Crystal & Space group & Method & Remark & Result \\
\hline
CuPt₂S₄ & P2/m & r2SCAN meta-GGA & - & temperature derivative of the conduction band minimum energy at room temperature without thermal expansion -0.08 meV/K; CBM ZPR (fixed lattice) -17 meV; CBM renormalization at room temperature without thermal expansion -31 meV \\
AgCu₃In₄Te₈ & P1 & r2SCAN meta-GGA & - & temperature derivative of the conduction band minimum energy at room temperature without thermal expansion -0.12 meV/K; CBM ZPR (fixed lattice) -10 meV; CBM renormalization at room temperature without thermal expansion -41 meV \\
digallium pentatelluride & I4/m & r2SCAN meta-GGA & - & temperature derivative of the conduction band minimum energy at room temperature without thermal expansion -0.27 meV/K; CBM ZPR (fixed lattice) -26 meV; CBM renormalization at room temperature without thermal expansion -90 meV \\
ZnSnAsP & I212121 & r2SCAN meta-GGA & - & temperature derivative of the valence band maximum energy at room temperature without thermal expansion 0.10 meV/K; shift of the valence band top due to zero-point vibrations in a fixed cell 16 meV; fixed-lattice ΔE_VBM(300 K) 37 meV \\
2H-tungsten telluride & - & r2SCAN meta-GGA & - & temperature derivative of the conduction band minimum energy at room temperature without thermal expansion -0.21 meV/K; CBM ZPR (fixed lattice) -18 meV; CBM renormalization at room temperature without thermal expansion -67 meV \\
Mg2CdSeS2 & Cmc21 & r2SCAN meta-GGA & - & temperature derivative of the valence band maximum energy at room temperature without thermal expansion 0.52 meV/K; shift of the valence band top due to zero-point vibrations in a fixed cell 95 meV; fixed-lattice ΔE_VBM(300 K) 200 meV \\
orthorhombic perovskite YGaO₃ & - & r2SCAN meta-GGA & - & temperature derivative of the valence band maximum energy at room temperature without thermal expansion 0.44 meV/K; shift of the valence band top due to zero-point vibrations in a fixed cell 296 meV; fixed-lattice ΔE_VBM(300 K) 364 meV \\
CuAu-ordered Ga2SbAs & P-4m2 & r2SCAN meta-GGA & - & temperature derivative of the conduction band minimum energy at room temperature without thermal expansion -0.07 meV/K; CBM ZPR (fixed lattice) -8 meV; CBM renormalization at room temperature without thermal expansion -24 meV \\
GaAlN₂ & Pmc2₁ & r2SCAN meta-GGA & - & temperature derivative of the conduction band minimum energy at room temperature without thermal expansion -0.18 meV/K; CBM ZPR (fixed lattice) -124 meV; CBM renormalization at room temperature without thermal expansion -152 meV \\
Pb7SnTe8 & Fm-3m & r2SCAN meta-GGA & - & temperature derivative of the valence band maximum energy at room temperature without thermal expansion -0.08 meV/K; shift of the valence band top due to zero-point vibrations in a fixed cell 7 meV; fixed-lattice ΔE_VBM(300 K) -15 meV \\
gamma-dicalcium germanate & - & r2SCAN meta-GGA & - & temperature derivative of the valence band maximum energy at room temperature without thermal expansion 0.52 meV/K; shift of the valence band top due to zero-point vibrations in a fixed cell 379 meV; fixed-lattice ΔE_VBM(300 K) 462 meV \\
magnesium orthovanadate & Cmce & r2SCAN meta-GGA & - & temperature derivative of the conduction band minimum energy at room temperature without thermal expansion -0.33 meV/K; CBM ZPR (fixed lattice) -462 meV; CBM renormalization at room temperature without thermal expansion -503 meV \\
chalcopyrite cadmium germanium diphosphide & I4̄2d & r2SCAN meta-GGA & - & temperature derivative of the conduction band minimum energy at room temperature without thermal expansion -0.18 meV/K; CBM ZPR (fixed lattice) -29 meV; CBM renormalization at room temperature without thermal expansion -66 meV \\
zinc(II) selenide & - & r2SCAN meta-GGA & - & temperature derivative of the valence band maximum energy at room temperature without thermal expansion 0.18 meV/K; shift of the valence band top due to zero-point vibrations in a fixed cell 35 meV; fixed-lattice ΔE_VBM(300 K) 74 meV \\
theta-aluminium oxide & - & r2SCAN meta-GGA & - & temperature derivative of the valence band maximum energy at room temperature without thermal expansion 0.25 meV/K; shift of the valence band top due to zero-point vibrations in a fixed cell 432 meV; fixed-lattice ΔE_VBM(300 K) 461 meV \\
ScAlCO & P6₃mc & r2SCAN meta-GGA & - & temperature derivative of the conduction band minimum energy at room temperature without thermal expansion -0.08 meV/K; CBM ZPR (fixed lattice) -100 meV; CBM renormalization at room temperature without thermal expansion -109 meV \\
otavite (cadmium(II) carbonate) & - & r2SCAN meta-GGA & - & temperature derivative of the conduction band minimum energy at room temperature without thermal expansion -0.55 meV/K; CBM ZPR (fixed lattice) -209 meV; CBM renormalization at room temperature without thermal expansion -315 meV \\
CuCd₂GaSe₄ & I4̄2m & r2SCAN meta-GGA & - & temperature derivative of the valence band maximum energy at room temperature without thermal expansion 0.04 meV/K; shift of the valence band top due to zero-point vibrations in a fixed cell 19 meV; fixed-lattice ΔE_VBM(300 K) 26 meV \\
magnesium tin nitride & Pna2₁ & r2SCAN meta-GGA & - & temperature derivative of the conduction band minimum energy at room temperature without thermal expansion -0.14 meV/K; CBM ZPR (fixed lattice) -66 meV; CBM renormalization at room temperature without thermal expansion -89 meV \\
ScAl₇N₈ & Cm & r2SCAN meta-GGA & - & temperature derivative of the conduction band minimum energy at room temperature without thermal expansion -0.30 meV/K; CBM ZPR (fixed lattice) -184 meV; CBM renormalization at room temperature without thermal expansion -227 meV \\
germanium(IV) sulfide & I4̄2d & r2SCAN meta-GGA & - & temperature derivative of the conduction band minimum energy at room temperature without thermal expansion -0.74 meV/K; CBM ZPR (fixed lattice) -170 meV; CBM renormalization at room temperature without thermal expansion -309 meV \\
Ca₂CdAs₂ & Cmc2₁ & r2SCAN meta-GGA & - & temperature derivative of the conduction band minimum energy at room temperature without thermal expansion -0.23 meV/K; CBM ZPR (fixed lattice) -34 meV; CBM renormalization at room temperature without thermal expansion -83 meV \\
AgMg₂InTe₄ & I4̄2m & r2SCAN meta-GGA & - & temperature derivative of the conduction band minimum energy at room temperature without thermal expansion -0.29 meV/K; CBM ZPR (fixed lattice) -26 meV; CBM renormalization at room temperature without thermal expansion -98 meV \\
BaCu2Te2 & Pnma & r2SCAN meta-GGA & - & temperature derivative of the conduction band minimum energy at room temperature without thermal expansion -0.11 meV/K; CBM ZPR (fixed lattice) -18 meV; CBM renormalization at room temperature without thermal expansion -45 meV \\
β-lithium metastannate & - & r2SCAN meta-GGA & - & temperature derivative of the conduction band minimum energy at room temperature without thermal expansion -0.37 meV/K; CBM ZPR (fixed lattice) -232 meV; CBM renormalization at room temperature without thermal expansion -289 meV \\
BaAg₂SnS₄ & I222 & r2SCAN meta-GGA & - & temperature derivative of the valence band maximum energy at room temperature without thermal expansion -0.14 meV/K; shift of the valence band top due to zero-point vibrations in a fixed cell 27 meV; fixed-lattice ΔE_VBM(300 K) -16 meV \\
Mg3N2 & Ia-3 & r2SCAN meta-GGA & - & temperature derivative of the valence band maximum energy at room temperature without thermal expansion 0.20 meV/K; shift of the valence band top due to zero-point vibrations in a fixed cell 194 meV; fixed-lattice ΔE_VBM(300 K) 223 meV \\
chalcopyrite CuBSe2 & I-42d & r2SCAN meta-GGA & - & temperature derivative of the valence band maximum energy at room temperature without thermal expansion -0.06 meV/K; shift of the valence band top due to zero-point vibrations in a fixed cell 7 meV; fixed-lattice ΔE_VBM(300 K) -10 meV \\
ZrP₂S₆ & P4₂/m & r2SCAN meta-GGA & - & temperature derivative of the conduction band minimum energy at room temperature without thermal expansion -0.17 meV/K; CBM ZPR (fixed lattice) -65 meV; CBM renormalization at room temperature without thermal expansion -93 meV \\
Tm₂MgSe₄ & Fd3̄m & r2SCAN meta-GGA & - & temperature derivative of the valence band maximum energy at room temperature without thermal expansion 0.27 meV/K; shift of the valence band top due to zero-point vibrations in a fixed cell 62 meV; fixed-lattice ΔE_VBM(300 K) 118 meV \\
Rb₆AlSb₃ & P2₁/m & r2SCAN meta-GGA & The slope is steeper than 3 meV/K, far beyond any that we have tested, so it's doubtful; By 300 K the gap moves by over half of itself, which is too much for a theory of second order & temperature derivative of the conduction band minimum energy at room temperature without thermal expansion -2.16 meV/K; CBM ZPR (fixed lattice) -133 meV; CBM renormalization at room temperature without thermal expansion -687 meV \\
calcium metagermanate wollastonite & P1̄ & r2SCAN meta-GGA & - & temperature derivative of the conduction band minimum energy at room temperature without thermal expansion -0.41 meV/K; CBM ZPR (fixed lattice) -208 meV; CBM renormalization at room temperature without thermal expansion -277 meV \\